Within PBEsol+DMFT, HfPdPtY [F-43m] is found to have a largest screened d-shell local moment in the paramagnetic phase of 0.000 Bohr magnetons, a maximum equal-time d-shell moment of 0.768 Bohr magnetons and a ratio of the quasiparticle effective mass to the band mass of 1.004.
Within PBEsol, HgS3Zn2 [C2] is found to have a bulk modulus of 63 GPa.